Simulation summary

Within r²SCAN with HSE06's shift, amorphous Ge13In8Se59Te20 (remark: a learned potential made the glass; this method failed a lab check: Tauc gap, between like materials) is found to have a calculated Tauc gap of 1.12 eV.